Simulation summary

Formula, Space group, Functional, Remark, Result
C1 N1 Rb1, "Pmmn, orthorhombic", AK13, doubtful, orientationally averaged effective hole mass (harmonic average) 5.388 m_0
SrCaSn2Te3S, Pm, hybrid DFT (HSE06), -, "orientationally averaged effective hole mass (harmonic average) 0.376 m_0; E_mix (ref. SrCaSn2Te4 and SrCaSn2S4, both P2/m) 25.24 meV atom⁻¹"
Ca2CdZnSe4, R3m, MS-PBEl, -, orientationally averaged effective hole mass (harmonic average) 0.532 m_0
Al4 Se2 Si1 Sn1, "I-4, tetragonal", r²SCAN+D3(BJ), -, "orientationally averaged effective hole mass (harmonic average) 0.488 m_0; largest normal-mode wavenumber at the simulation cell's Brillouin-zone center 438.3 1/cm; E_mix (ref. Al2SiSe and Al2SnSe, both I-42d) 11.63 meV atom⁻¹"
Ca4 H1 I1 N2, "R-3m, rhombohedral", LDA (VWN), -, orientationally averaged effective hole mass (harmonic average) 0.556 m_0
YLu3Ni4Sb4, P-43m, DFT (r2SCAN), -, "orientationally averaged effective hole mass (harmonic average) 0.214 m_0; largest normal-mode wavenumber at the simulation cell's Brillouin-zone center 215.2 1/cm; E_mix (ref. YNiSb and LuNiSb, both F-43m) 2.510 meV atom⁻¹"
Al3 O6 Sc1, "R-3, rhombohedral", mTASK, doubtful, orientationally averaged effective hole mass (harmonic average) 3.669 m_0
Al1 Cu1 In4 Se8, "P-42m, tetragonal", DFT (PBEsol), doubtful: the gap is so narrow that the bands may be inverted, orientationally averaged effective hole mass (harmonic average) 0.232 m_0
O8 Pb6 Si1, "F-43m, cubic", r²SCAN+rVV10, -, orientationally averaged effective hole mass (harmonic average) 1.982 m_0
ordered Mg0.75Hg0.25O, "Pmmm, orthorhombic", DFT (r2SCAN), -, orientationally averaged effective hole mass (harmonic average) 1.057 m_0
Br3 I1 La4 Pt4, "Cm, monoclinic", r²SCAN+D3(BJ), doubtful, orientationally averaged effective hole mass (harmonic average) 1.945 m_0
Bi1 Nb1 O5, "P4/n, tetragonal", DFT (LDA), doubtful: the gap is so narrow that the bands may be inverted, orientationally averaged effective hole mass (harmonic average) 2.699 m_0